With GGA-PBEsol, we obtain for a neutral Te vacancy defect (site 4 of 4) in Cd<sub>3</sub>ZnTe<sub>4</sub> [No. 26] (relative to the pure elements, supercell of 32 atoms) an energy of formation of 2.66 eV. With r2SCAN+rVV10, we obtain for CaLaCuTe3 [P21/m] a calculated minimum direct band gap of 0.622 eV. Calculations on the (100) surface of HfMoN2 [Pnma] (5.4 Å film) with GGA-PBEsol yield a density of states within about 0.2 eV of the Fermi energy of 0.485 states/eV per atom. Calculations on a film, in (001) orientation, of PdAu<sub>2</sub>Cu<sub>2</sub>Zn<sub>2</sub> (film thickness ~12 Å, plane indexed on the ordered lattice, In replacing the outermost Au atoms) with r²SCAN yield a density of states within about 0.2 eV of the Fermi energy of 0.344 states/eV per atom. With r2SCAN+rVV10, we obtain for Ti<sub>5</sub>In<sub>2</sub>Bi [No. 139] a density of states within about 0.2 eV of the Fermi energy of 0.784 states/eV per atom. Calculations on Pt at the Ru position in Zr<sub>2</sub>RuZn [No. 123] (1 out of 8) with HSE yield a density of states within about 0.4 eV of the Fermi energy of 0.399 states/eV per atom. With PET-OMat-S (machine-learned potential), we obtain for MoAs<sub>2</sub> (010) [No. 36] (11.7 Å slab) a surface energy γ of 0.87 J m⁻². Calculations on ScIn<sub>2</sub>AlN<sub>4</sub> (100) [No. 82] (9.6 Å slab) with HSE yield an EA of 4.94 eV. With r²SCAN, we obtain for Be at the Si position in SiO<sub>2</sub> [No. 182] (1 out of 12) (remark: doubtful: the cell's symmetry or starting geometry may have kept it from a lower structure) a calculated maximum gap around the Fermi energy of 5.440 eV and a calculated energy of the lowest unoccupied state relative to the highest occupied state of 0.536 eV. Experimentally, undoped SiO2 (quartz, P3121) has a band gap of 9.0 eV (approximate). Calculations on Sc at the Ti position (site 2 of 2) in BaTiO<sub>3</sub> [No. 20] (1 out of 6) with r2SCAN-L (remark: doubtful: it includes the strain energy of another functional's geometry) yield a substitution energy of 1.65 eV. Calculations on Sb at the Se position (site 1 of 2) in Cd<sub>2</sub>HgSeTe<sub>2</sub> [No. 156] (1 out of 6) with r2SCAN+D3(BJ) yield a substitution energy of 2.13 eV. Calculations on CdIn<sub>7</sub>P<sub>4</sub>As<sub>3</sub>Sb [No. 1] (small pair separation) with r2SCAN+SOC (remark: doubtful: it includes the strain energy of another functional's geometry) yield a pairwise interaction energy ΔE<sub>int</sub> (positive = repulsive) of 0.343 eV.